| crystal | space group | case | method | result |
|---|---|---|---|---|
| Ag3Mo3O9(AsO4) | R-3m, no. 166 | - | HSE06 | volume per atom 17.9 Å³ per atom |
| Mn-Fe-Ga compound MnFeGa | Pnma, no. 62 | (010) facet | r²SCAN | work function Φ 4.43 eV |
| barium yttrium fluoride (Ba2YF7) | C2/c, no. 15 | - | r²SCAN0 | E_form -4.40 eV per atom |
| sodium copper hafnium sulfide (Na2Cu2HfS4) | C2/m, no. 12 | - | r²SCAN+rVV10 | bulk modulus K 58 GPa |